formula  space group  case  theory  remark  mean electron mass [m_e]
ordered Mo$_{0.5}$W$_{0.5}$S$_{1.5}$Se$_{0.5}$  #156  superlattice period 1 + 1  GLLB-SC  -  0.65
ordered Sn$_{0.5}$Ge$_{0.5}$S$_{0.25}$Se$_{0.5}$Te$_{0.25}$  #6  superlattice period 2 + 2  DFT (LDA)  doubtful: the gap is so narrow that the bands may be inverted  0.32